r2SCAN gives NaSn2As2 (R-3m) (+1.5% uniaxial strain along [1-100], other dimensions held) a DOS within ~0.2 eV of EF of 0.300 states/eV per atom, a strain energy of 1.380 meV/atom and a uniaxial stress (tension positive) of 1.117 GPa.
OFR2 gives Ca2Pd3O5 (Cmmm) (at 15 GPa) (remark: doubtful) a DOS within ~0.2 eV of EF of 0.458 states/eV per atom.
v2-sregTM predicts that Ni6ZnPb (P-6m2) has a DOS within ~0.2 eV of EF of 0.927 states/eV per atom, a spin polarization near the Fermi level of -59.40 % and a largest single-site spin moment (m_max) of 0.270 μB.
r2SCAN+rVV10 predicts that Ta2Ag (Fmmm) has a DOS within ~0.2 eV of EF of 0.628 states/eV per atom and an average band velocity magnitude at EF of 4.705 10⁵ m/s.
HSE06 gives Ta3Pd2 (I4/mmm) (+3% biaxial strain in the (100) plane) a DOS within ~0.2 eV of EF of 0.492 states/eV per atom.
HSE12s gives Zr5In3 (Cmmm) a DOS within ~0.2 eV of EF of 0.711 states/eV per atom.
MS-PBEl gives Cu4Ag3Sn3 (P3m1) (-4.5% biaxial strain in the (0001) plane) a DOS within ~0.2 eV of EF of 0.364 states/eV per atom.
PBEsol gives Ba2YZrO6 (C2/m) (+2.25% biaxial strain in the (010) plane, other dimensions held) a DOS within ~0.2 eV of EF of 1.035 states/eV per atom, a strain energy of 12.91 meV/atom and an average in-plane normal stress (+ tensile, − compressive) of 5.980 GPa.
r2SCAN predicts that Ag5Pd3Al (Imm2) has a DOS within ~0.2 eV of EF of 0.276 states/eV per atom.
mTASK predicts that In6Ga2N (Fm-3m) (remark: doubtful) has a DOS within ~0.2 eV of EF of 0.238 states/eV per atom.
HSE06 predicts that ZrNi3Ge2Si2 (Pm) has a DOS within ~0.2 eV of EF of 0.258 states/eV per atom.
PBEsol gives TaWIrNi5 (Amm2) a DOS within ~0.2 eV of EF of 0.686 states/eV per atom, an arithmetic mean of the Voigt and Reuss shear moduli of 107.7 GPa, an E_Hill of 285.8 GPa, a VRH Poisson's ratio of 0.327, a polycrystalline longitudinal sound velocity of 5.391 km s⁻¹ and a shear sound speed (polycrystalline) of 2.733 km s⁻¹.
r2SCAN gives In4BAs4Sb (R3m) a DOS within ~0.2 eV of EF of 0.066 states/eV per atom.
LDA predicts that MnIr2 (C2/m) (remark: not the ground state; doubtful) has a DOS within ~0.2 eV of EF of 0.919 states/eV per atom.
TASK predicts that Zr5Rh4Co (P4/mmm) has a DOS within ~0.2 eV of EF of 0.906 states/eV per atom.
HSE06 gives NbMnIn (P6_3/mmc) a DOS within ~0.2 eV of EF of 0.418 states/eV per atom and a largest single-site spin moment (m_max) of 3.964 μB.